{"compound": "F-43m InAs(100) on P4/nmm ThOS(001)", "method": "r2SCAN+rVV10 with HSE06 band edges", "valence band offset of InAs with respect to ThOS [eV]": 1.75, "conduction band offset of InAs with respect to ThOS [eV]": 0.20}
{"compound": "hexagonal GaN (10-10)/Cu2HgSiSe4 (110) heterostructure", "method": "r2SCAN+rVV10 with HSE06 band edges", "valence band offset of GaN with respect to Cu2HgSiSe4 [eV]": -0.95, "conduction band offset of GaN with respect to Cu2HgSiSe4 [eV]": 1.21}
{"compound": "SrCeN2 (10-14)/Sr3GeO (010) heterostructure", "method": "r2SCAN+rVV10 with HSE06 band edges", "valence band offset of SrCeN2 with respect to Sr3GeO [eV]": -1.37, "conduction band offset of SrCeN2 with respect to Sr3GeO [eV]": -0.06}
{"compound": "MgGeAs2 (110)/CdSiAs2 (110) heterostructure, coincidence cell 2", "method": "r2SCAN+rVV10", "remark": "this method missed its lab check", "valence band offset of MgGeAs2 with respect to CdSiAs2 [eV]": -0.04, "conduction band offset of MgGeAs2 with respect to CdSiAs2 [eV]": 0.06}
{"compound": "ScNiBi (110)/NbO2 (100) heterostructure", "method": "r2SCAN+rVV10 with HSE06 band edges", "valence band offset of ScNiBi with respect to NbO2 [eV]": 1.13, "conduction band offset of ScNiBi with respect to NbO2 [eV]": -0.18}
{"compound": "tetragonal BaTiO3 (100)/SrZn2As2 (10-11) heterostructure", "method": "r2SCAN+rVV10 with HSE06 band edges", "valence band offset of BaTiO3 with respect to SrZn2As2 [eV]": -3.47, "conduction band offset of BaTiO3 with respect to SrZn2As2 [eV]": -1.28}
{"compound": "Y3Al5O12 (110)/tetragonal GeO2 (100) heterostructure", "method": "r2SCAN+rVV10 with HSE06 band edges", "valence band offset of Y3Al5O12 with respect to GeO2 [eV]": 2.14, "conduction band offset of Y3Al5O12 with respect to GeO2 [eV]": 4.63}
{"compound": "SrTiN2 (001)/AlInAs2 (001) [zincblende (100)] heterostructure", "method": "r2SCAN+rVV10 with HSE06 band edges", "valence band offset of SrTiN2 with respect to AlInAs2 [eV]": 0.67, "conduction band offset of SrTiN2 with respect to AlInAs2 [eV]": 1.19}